Simulation summary

Within HSE06+D3, La5Ge3 (P63/mcm) is found to have a spin moment of La of 0.13 μB.
Within HSE, La$_5$Si$_3$ (I4/mcm) is found to have a spin moment of La of 0.21 μB.
Within revPBE+D3, C15 LaRu$_2$ is found to have a spin moment of La of 0.00 μB and a spin moment of Ru of 0.00 μB.
dhcp La (P63/mmc) was studied in optB86b-vdW, where its spin moment of La equals 0.00 μB.